First-principles data

| Compound | Symmetry | System | Functional | Result |
|---|---|---|---|---|
| Pb3ZrHf2O9 | Amm2 | - | PBEsol | volume 14.2 Å³ per atom |
| SnSiGe2 | P-4m2 | - | r²SCAN | bulk modulus 67 GPa |
| 1T-HfSe2 | P-3m1 | Sb substituting for Se, 1 in 18 | MACE-MPA-0+D3(BJ) (machine-learned potential) | substitution energy 2.29 eV |
| SnC | P63mc | neutral Sn vacancy (site 4 of 4), 48-atom cell | HSE06+D3(BJ) | theoretical gap between filled and empty levels 0.517 eV; largest spin moment on one atom 0.612 μB |